| crystal | system | method | remark | VBM depth below vacuum [eV] |
|---|---|---|---|---|
| MnF2 | nanosheet | r2SCAN | - | 6.14 |
| Mo2SSe3 | sheet, +1.6% uniaxial strain along a shortest lattice vector | r2SCAN | doubtful | 5.50 |